Calculated properties

WMoC (R3m), (11-20) surface, 6.0 Å film
functional: PBE
work function: 4.1 eV

InGaS2 (P63mc), sheet, 2 layers
functional: PET-MAD-S 1.6+D3(BJ) (machine-learned potential)
cleavage energy: 0.3 J/m²

zirconium titanium nitride (ZrTi$_3$N$_4$) (C2/m, monoclinic), (010) face, film 7.7 angstroms in thickness
functional: PBE
mean distance to the nearest neighbour: 2.036 Å
distance between the film's outermost nuclei: 6.138 Å
shortest distance between two atoms: 1.949 Å

L10 iron platinum, (110) face, film 3.8 angstroms in thickness
functional: PBEsol
surface energy: 2.5 J/m²

tantalum niobium oxide (TaNbO$_5$) (Pmc2$_1$, orthorhombic)
functional: SevenNet-0 (machine-learned potential)
energy of formation: -2.7 eV per atom

chalcopyrite cadmium tin arsenide, (110) face, film 4.3 angstroms in thickness
functional: PBEsol
ionization potential: 5.3 eV

lead tin oxide (PbSnO$_2$) (Pmm2, orthorhombic), neutral lead vacancy (site 1 of 2), 24 atoms per supercell, pure elements as reference
functional: LDA
remark: doubtful: it includes the strain energy of another functional's geometry
defect formation energy: 2.6 eV

PtAuSn$_8$ intermetallic (C222, orthorhombic), (010) face, film 5.9 angstroms in thickness
functional: PBE
remark: doubtful
density of states within about 0.2 eV of the Fermi level: 0.199 states/eV per atom

YTeF (P4/nmm, tetragonal), (100) face, film 8.1 angstroms in thickness
functional: PBE
ionization potential: 4.9 eV

1T-chromium ditelluride, two-dimensional structure, 4-layer stack
functional: optB88-vdW
density of states within about 0.2 eV of the Fermi level: 0.529 states/eV per atom
spin polarisation near the Fermi level: 47.01 %
largest spin moment on one atom: 2.939 μB

LaCu$_2$Ni$_3$ intermetallic (P6/mmm, hexagonal)
functional: PBEsol
density: 8.597 g/cm³
mean distance to the nearest neighbour: 2.513 Å
lattice constant a: 5.016 Å
lattice constant c: 3.919 Å
mean distance from Ni to its 6 nearest neighbours: 2.460 Å
mean distance from Cu to its 6 nearest neighbours: 2.436 Å

Mn (manganese) (Fm$\bar{3}$m, cubic), (001) face, film 14.0 angstroms in thickness
functional: MEAM (force field)
surface energy: 1.6 J/m²

lead mercury telluride (PbHgTe$_2$) (R3m, rhombohedral)
functional: SCAN
hole mass (harmonic mean over directions): 0.402 m_e

Al$_6$C$_3$N$_2$ (R$\bar{3}$m, rhombohedral)
functional: HSE06
remark: doubtful
calculated widest gap near the Fermi level: 0.245 eV

CoZn intermetallic (P6$_3$/mmc, hexagonal), (10$\bar{1}$0) face, film 6.8 angstroms in thickness
functional: WC
work function: 4.4 eV

lutetium indium nitride (Lu$_2$In$_3$N$_5$) (Immm, orthorhombic), (010) face, film 9.5 angstroms in thickness
functional: LDA
remark: doubtful: it includes the strain energy of another functional's geometry
surface energy: 1.2 J/m²